compound & symmetry & case & theory & remark & result \\
\hline
TiNb$_{2}$WC$_{2}$ & Pm & neutral vacant C site ($\mathrm{Va_{C}}$) (next to 2 Nb, 1 Ti and 3 W), 24 atoms per supercell & DFT (r2SCAN) & - & density of states within about 0.4 eV of the Fermi level 0.591 states/eV per atom \\
neodymium phosphide & Fm-3m & La substituting for Nd ($\mathrm{La_{Nd}}$), substitution level 1/16 & DFT (PBEsol) & doubtful & substitution energy -0.14 eV \\
Cu2HgSnSe3Te & Cm & - & hybrid DFT (HSE06) & doubtful & calculated band gap 0.28 eV \\
Pt$_{2}$AuSn$_{4}$ & R-3m & - & DFT (PBEsol) & - & formation energy -0.45 eV per atom \\
V$_{2}$AgO$_{6}$(100) surface & P-1 & 10.4-Å-thick slab & DFT (PBEsol) & - & largest spin moment on one atom 0.393 μB \\
V$_{3}$Co$_{13}$ & Amm2 & neutral Co-on-vanadium antisite defect ($\mathrm{Co_{V}}$) (next to 10 Co and 2 V), V-rich environment, 32 atoms per supercell & DFT (PBEsol) & doubtful & formation energy 0.27 eV \\
Sr4YSe5 & I4/m & Hf substituting for Sr, 1 in 16 & PET-OMAD-S (machine-learned potential) & - & substitution energy 3.22 eV \\
HfZrAuAg & P4mm & (110) surface, 12.2 Å film & HSEsol & - & work function 4.40 eV \\